| Compound | Space group | Case | Theory | Remark | Highest zone-center phonon frequency [cm-1] |
|---|---|---|---|---|---|
| hexagonal AlBNAs | P$\bar{6}$m2 | - | PET-OMat-S+D3(BJ) (machine-learned potential) | without LO-TO splitting | 940 |
| Bi2S3 | R-3m | -0.75% biaxial strain in the (0001) plane | r2SCAN+D3(BJ) | without LO-TO splitting | 276 |
| ScPO4 | I-4 | +1.6% biaxial strain in the (001) plane | PET-OMAD-S (machine-learned potential) | without LO-TO splitting | 1056 |
| 1T-HfSe$_2$ | - | - | PBE+D3(BJ) | without LO-TO splitting | 218 |